Computed values

formula & case & functional & remark & result \\
\hline
a free-standing (001) film of 6 cation layers cut from antipolar orthorhombic (Pbca) ZrO2 & indexed on a 10.1 × 5.3 × 5.1 Å cell, with 5 H2O taken up on each face per 53 Å² cell & LDA on r2SCAN+rVV10 geometries & not checked against measurements & energy relative to the bulk monoclinic (P21/c) phase and free H2O at 0 K -216.0 meV per cation; energy of the crystal that it was cut from relative to the bulk monoclinic (P21/c) phase 26.4 meV per cation \\
t-HfO2 (110) slab in vacuum (P42/nmc, 6 cation layers) & indexing cell 3.6 Å × 3.6 Å × 5.2 Å, H2O uptake of 2 per 26 Å² per side & one-shot HSE06 on r2SCAN+rVV10 orbitals and geometries & not checked against measurements; it may have no barrier to the lower form; only metastable & energy relative to the bulk monoclinic (P21/c) phase and free H2O at 0 K 118.8 meV per cation \\
isolated slab with 8 metal-atom layers built from bulk P21/c Hf0.5Zr0.5O2 in the (-101) orientation & Hf/Zr in alternate layers, double-sided adsorption, 2 H2O per side, cell area 35 Å² & r2SCAN on r2SCAN+rVV10 geometries & not checked against measurements & energy relative to the bulk monoclinic (P21/c) phase and free H2O at 0 K 31.6 meV per cation \\